Computed values

O adsorbed on clean W(110), coverage 4.7 nm⁻², 0.85 nm² cell by r2SCAN+rVV10 (remark: from a provisional projection) → mean ICOHP per O-W bond, added O with 3 W neighbors -4.14 eV, ⟨ICOBI⟩(O–W), added O, CN_W = 3 0.51